Computed values

formula & symmetry & case & method & remark & result \\
\hline
hexagonal tungsten carbide & P-6m2 & dissolved Ru, chemical potentials bounded by the elemental phases or spontaneous vacancy formation, competing compounds not considered & PBEsol on r2SCAN geometries & the same calculation in r2SCAN missed its lab check; this route is in doubt & activation energy for C-vacancy-mediated diffusion at equilibrium under W-rich conditions, referenced to the most stable site 10.66 eV; activation energy for C-vacancy-mediated diffusion at equilibrium under C-rich conditions, referenced to the most stable site 12.13 eV \\
TiC & Fm-3m & dissolved Mn, rich limits set by the pure elements or spontaneous vacancies, ignoring other compounds & RPBE on r2SCAN geometries & the same calculation in r2SCAN missed its lab check; this route is in doubt & activation energy for C-vacancy-mediated diffusion at equilibrium under Ti-rich conditions, referenced to the most stable site 4.53 eV; activation energy for C-vacancy-mediated diffusion at equilibrium under C-rich conditions, referenced to the most stable site 6.03 eV \\